Simulation summary

a-Sn8As18Sb11Se63 (at.%) was studied in r2SCAN+rVV10 (remark: a learned potential made the glass), where its harmonic c_V at 100 K equals 0.211 J g⁻¹ K⁻¹, its harmonic c_V at 150 K equals 0.247 J g⁻¹ K⁻¹, its harmonic c_V at 200 K equals 0.264 J g⁻¹ K⁻¹, its harmonic c_V at 250 K equals 0.272 J g⁻¹ K⁻¹, its harmonic c_V at 300 K equals 0.277 J g⁻¹ K⁻¹ and its harmonic c_V at 400 K equals 0.283 J g⁻¹ K⁻¹.

Within r2SCAN+rVV10, a-ZnO–In2O3–SnO2 (51.5 mol% ZnO, 19.8 mol% In2O3, 28.7 mol% SnO2) (remark: a learned potential made the glass) is found to have a harmonic c_V at 500 K of 0.466 J g⁻¹ K⁻¹ and a harmonic c_V at 600 K of 0.479 J g⁻¹ K⁻¹.

amorphous Si52B48 oxide was studied in r2SCAN+rVV10 (remark: a learned potential made the glass; the cells have voids), where its harmonic c_V at 100 K equals 0.297 J g⁻¹ K⁻¹, its harmonic c_V at 150 K equals 0.445 J g⁻¹ K⁻¹, its harmonic c_V at 200 K equals 0.575 J g⁻¹ K⁻¹, its harmonic c_V at 250 K equals 0.690 J g⁻¹ K⁻¹, its harmonic c_V at 300 K equals 0.790 J g⁻¹ K⁻¹ and its harmonic c_V at 400 K equals 0.950 J g⁻¹ K⁻¹.

Within r2SCAN+rVV10, amorphous Ge22Sb13S44Se21 (remark: a learned potential made the glass) is found to have a harmonic c_V at 100 K of 0.233 J g⁻¹ K⁻¹, a harmonic c_V at 150 K of 0.294 J g⁻¹ K⁻¹, a harmonic c_V at 200 K of 0.329 J g⁻¹ K⁻¹, a harmonic c_V at 250 K of 0.350 J g⁻¹ K⁻¹, a harmonic c_V at 300 K of 0.364 J g⁻¹ K⁻¹ and a harmonic c_V at 400 K of 0.378 J g⁻¹ K⁻¹.

Within r2SCAN+rVV10, a-As40Te34Se26 (at.%) (remark: a learned potential made the glass) is found to have a harmonic c_V at 500 K of 0.262 J g⁻¹ K⁻¹ and a harmonic c_V at 600 K of 0.263 J g⁻¹ K⁻¹.

Within r2SCAN+rVV10, a-In8Te20Se72 (at.%) (remark: a learned potential made the glass) is found to have a harmonic c_V at 500 K of 0.269 J g⁻¹ K⁻¹ and a harmonic c_V at 600 K of 0.270 J g⁻¹ K⁻¹.

amorphous Hf53Ta25Si22 oxide was studied in r2SCAN+rVV10 (remark: a learned potential made the glass), where its harmonic c_V at 500 K equals 0.374 J g⁻¹ K⁻¹ and its harmonic c_V at 600 K equals 0.389 J g⁻¹ K⁻¹.

Within r2SCAN+rVV10, amorphous Sb38As22Te40 (remark: a learned potential made the glass) is found to have a harmonic c_V at 500 K of 0.217 J g⁻¹ K⁻¹ and a harmonic c_V at 600 K of 0.218 J g⁻¹ K⁻¹.

Within DFT-r2SCAN, amorphous Ni60Nb31Mo9 (remark: a learned potential made the glass) is found to have a harmonic c_V at 100 K of 0.205 J g⁻¹ K⁻¹, a harmonic c_V at 150 K of 0.266 J g⁻¹ K⁻¹, a harmonic c_V at 200 K of 0.296 J g⁻¹ K⁻¹, a harmonic c_V at 250 K of 0.311 J g⁻¹ K⁻¹, a harmonic c_V at 300 K of 0.320 J g⁻¹ K⁻¹ and a harmonic c_V at 400 K of 0.330 J g⁻¹ K⁻¹.

Within r2SCAN+rVV10, a-SiO0.898N0.735 (remark: a learned potential made the glass) is found to have a harmonic c_V at 500 K of 0.963 J g⁻¹ K⁻¹ and a harmonic c_V at 600 K of 1.03 J g⁻¹ K⁻¹.

Within r2SCAN+rVV10, amorphous As42Se35Te23 (remark: a learned potential made the glass) is found to have a harmonic c_V at 500 K of 0.278 J g⁻¹ K⁻¹ and a harmonic c_V at 600 K of 0.279 J g⁻¹ K⁻¹.

a-Si67H20C13 (density 2.402 g/cm³) was studied in r2SCAN+rVV10 (remark: a learned potential made the glass; the alloy has partly unmixed), where its harmonic c_V at 100 K equals 0.294 J g⁻¹ K⁻¹, its harmonic c_V at 150 K equals 0.466 J g⁻¹ K⁻¹, its harmonic c_V at 200 K equals 0.604 J g⁻¹ K⁻¹, its harmonic c_V at 250 K equals 0.709 J g⁻¹ K⁻¹, its harmonic c_V at 300 K equals 0.788 J g⁻¹ K⁻¹ and its harmonic c_V at 400 K equals 0.897 J g⁻¹ K⁻¹.